DFT results

Within r2SCAN+rVV10//rev-vdW-DF2, the dissociation of adsorbed N(CH$_{3}$)$_{2}$ into adsorbed CH$_{3}$NCH$_{2}$ and H on the Hf/N-terminated HfN(100) surface (remark: not checked against measurements; the program warned about an electronic state) is found to have a reaction energy for separately adsorbed reactants and products of -0.11 eV. Within r2SCAN+rVV10, the tetragonal polymorph of ZrO$_{2}$ (P42/nmc) with tin replacing 25% of the host cations (cell and ions relaxed to zero stress, single Zr$_{24}$Sn$_{8}$O$_{64}$ SQS cell) (remark: the tetragonal cell is distorted, and is tetragonal only on average) is found to have a cell volume normalised by the number of cation sites of 34.20 Å3.